Simulation summary

## amorphous InGaZnO4 cooled from the melt at 270 K/ps, O atom (bonded to 2 Ga and 1 Zn; to 3 Ga and 1 Zn without the defect; 2.01 Å from the defect) at an O vacancy (charge +2; the missing O was bonded to 1 In, 1 Ga and 2 Zn; nearest metals Ga at 2.2 Å, In at 2.4 Å, Zn at 2.7 Å, Zn at 2.9 Å and Ga at 3.3 Å)
LAK on r2SCAN geometries results
remark: such values missed their lab check; a learned potential made the glass
¹⁷O quadrupolar coupling constant C_Q: 4.42 MHz